First-principles data

When a Si vacancy near the interface of HfO2/SiO2 on Si0.75Ge0.25(001) strained to Si (7.3 Å into the Si0.75Ge0.25 from interface 1, the upper (001) face of Si0.75Ge0.25 against SiO2, at a site bonded to 2 Ge + 2 Si, Fermi level at the VBM of Si0.75Ge0.25, against Si) is calculated with r2SCAN (remark: one site in one model; not converged with the cell's size; not checked against measurements), the ΔEf, charge state 0 is 3.29 eV, the ΔEf, charge state -1 is 3.47 eV and the ΔEf, charge state -2 is 4.00 eV. When the gas-phase dissociative electron attachment e⁻ + Mo(NMe2)2 → Mo(NMe2)⁻ + NMe2 is calculated with r2SCAN-D4//ωB97X-D3(BJ) (remark: not checked against measurements), the thermodynamic threshold energy at 0 K is 2.63 eV. We ran ωB97M-V/C-PCM//B3LYP-D4 on the aqueous reaction with reactants HF and Si(OH)3(NH2) and products NH3 and SiF(OH)3 (1 M in pure H2O, no dissociation, no explicit solvent waters) (remark: checked against only a few measurements) and found that its reaction Gibbs energy ΔrG at 25 °C is -81.8 kJ/mol. We ran r2SCAN on r2SCAN+rVV10 geometries on an N atom (in H3N2; bonded to 2 H and N, and to Ru of the surface) of the adsorbed product of the step N2H4 → NHNH2* + H* (N2H4 dissociates at a bond to H) on Ru(0001)-p(2×2)-O (θ = 1/4, hcp sites) (surface concentration Γ = 0.99 nm⁻²) (remark: the product may have lower forms) and found that its Q_Bader of N (ground state) is -0.81 e, its q_Bader(N) with the core hole (hole charge included) is -0.96 e and its Bader electrons gained by the adsorbate upon core-hole creation (overestimates the charge transfer) is 0.58.